Calculated properties

In₃Al₂AsSb₄ (R3m) by DFT-HSE06 (remark: doubtful: the gap is so narrow that the bands may be inverted) -> hole conductivity effective mass (directional harmonic mean) 0.104 m_0
Ba₂HgSOBr₂ (Cm) by DFT-PBEsol -> hole conductivity effective mass (directional harmonic mean) 1.840 m_0, GH 11.02 GPa, VRH-averaged elastic modulus E 28.98 GPa, largest normal-mode wavenumber at the simulation cell's Brillouin-zone center 530.8 1/cm, ν (Hill average) 0.315, vL (polycrystal) 2.744 km s⁻¹
PbZnTe₂ (P3m1) by MVS -> hole conductivity effective mass (directional harmonic mean) 0.333 m_0
Y2ScAg3O6 (C2/m) by DFT-PBEsol (remark: doubtful) -> hole conductivity effective mass (directional harmonic mean) 0.717 m_0
Lu2OSeF2 (R-3m) by DFT-r2SCAN -> hole conductivity effective mass (directional harmonic mean) 0.639 m_0
Ga2AlBAs4 (P-42m) by DFT (LDA) -> hole conductivity effective mass (directional harmonic mean) 0.176 m_0, GH 53.57 GPa, VRH-averaged elastic modulus E 133.3 GPa, C11 142.1 GPa, C12 61.00 GPa
Sr₂Al₃GaS₄Se₄ (Pm) by DFT-r2SCAN -> hole conductivity effective mass (directional harmonic mean) 0.780 m_0, largest normal-mode wavenumber at the simulation cell's Brillouin-zone center 480.4 1/cm, energy of mixing ΔE_mix (reference states: SrGa₂S₂Se₂ and SrAl₂S₂Se₂, both in space group Cccm) 0.759 meV/atom
BaSr2MgTe4 (P2/m) by DFT-PBEsol -> hole conductivity effective mass (directional harmonic mean) 0.305 m_0, GH 19.82 GPa, VRH-averaged elastic modulus E 50.39 GPa, ν (Hill average) 0.271, vL (polycrystal) 3.553 km s⁻¹
KNa₃O₂ (P4̄m2) by DFT-PBEsol (remark: doubtful) -> hole conductivity effective mass (directional harmonic mean) 4.240 m_0
ScNaF₄ (P4/mmm) by MS-PBEl (remark: doubtful) -> hole conductivity effective mass (directional harmonic mean) 2.344 m_0
SrPH (R3m) by rMGGAC -> hole conductivity effective mass (directional harmonic mean) 0.397 m_0
ScInS₂ (R3m) by DFT-r2SCAN -> hole conductivity effective mass (directional harmonic mean) 0.315 m_0
CsKBaMnBr₆ (P3m1) by DFT-r2SCAN (remark: doubtful) -> hole conductivity effective mass (directional harmonic mean) 2.330 m_0
B₄AsP₃ (P4̄3m) by AM05 -> hole conductivity effective mass (directional harmonic mean) 0.272 m_0, GH 153.7 GPa, VRH-averaged elastic modulus E 349.9 GPa, largest normal-mode wavenumber at the simulation cell's Brillouin-zone center 785.9 1/cm, energy of mixing ΔE_mix (reference states: BP and BAs, both in space group F4̄3m) 11.69 meV/atom, ν (Hill average) 0.138
Sr₃Ga₃Ge₂SbO₁₄ (P321) by SOGGA -> hole conductivity effective mass (directional harmonic mean) 4.759 m_0
NaIrS2 (R-3m) by TASK -> hole conductivity effective mass (directional harmonic mean) 0.908 m_0
Ba4H4IBr3 (I4mm) by DFT-r2SCAN -> hole conductivity effective mass (directional harmonic mean) 0.901 m_0
B₂NP (Pmc2₁) by DFT-PBEsol -> hole conductivity effective mass (directional harmonic mean) 0.271 m_0, GH 218.0 GPa, VRH-averaged elastic modulus E 499.5 GPa, ν (Hill average) 0.146, calculated Vickers hardness (empirical relation) 32.92 GPa
half-Heusler NbFeBi by DFT-r2SCAN -> hole conductivity effective mass (directional harmonic mean) 0.958 m_0
Cs2SrMnI2Br4 (I4/mmm) by DFT (LDA) -> hole conductivity effective mass (directional harmonic mean) 0.945 m_0, maximum site-projected spin moment 4.332 μ_B
NaCa₄B₃N₆ (Im3̄m) by DFT-r2SCAN -> hole conductivity effective mass (directional harmonic mean) 0.800 m_0
Mg₂Zn₃S₃Te₂ (R3m) by r²SCAN+rVV10 -> hole conductivity effective mass (directional harmonic mean) 0.327 m_0
YInCu₂O₄ (R3̄m), 1 + 1 superlattice by DFT-PBEsol (remark: doubtful) -> hole conductivity effective mass (directional harmonic mean) 4.117 m_0
K₂LaBiS₄ (P2/m) by DFT-HSE06 (remark: doubtful) -> hole conductivity effective mass (directional harmonic mean) 0.982 m_0
Zn₃Se₂Te (Imm2) by DFT (LDA) -> hole conductivity effective mass (directional harmonic mean) 0.199 m_0, GH 29.28 GPa, VRH-averaged elastic modulus E 76.44 GPa, ν (Hill average) 0.305, vL (polycrystal) 4.270 km s⁻¹
CsLiSnBr₅Cl (P1) by r²SCAN+D3(BJ) (remark: doubtful) -> hole conductivity effective mass (directional harmonic mean) 1.894 m_0
Mg₆Se₂TeS₃ (P1) by PBEsol+D3(BJ) (remark: doubtful) -> hole conductivity effective mass (directional harmonic mean) 0.671 m_0
Hf₂CN₄ (P3̄m1) by SCAN+rVV10 -> hole conductivity effective mass (directional harmonic mean) 1.332 m_0
AgCuHgSiS₄ (I4̄) by DFT-PBEsol -> hole conductivity effective mass (directional harmonic mean) 0.293 m_0
FrCdICl₂ (P4/mmm) by DFT-HSE06 -> hole conductivity effective mass (directional harmonic mean) 0.725 m_0
ScGe2SbSe4S (Cm) by HSE12+SOC -> hole conductivity effective mass (directional harmonic mean) 0.176 m_0
SrAs₂Sc₂O₇ (R32) by DFT-PBEsol -> hole conductivity effective mass (directional harmonic mean) 2.081 m_0, GH 12.57 GPa, VRH-averaged elastic modulus E 34.75 GPa, C11 97.14 GPa, C12 60.46 GPa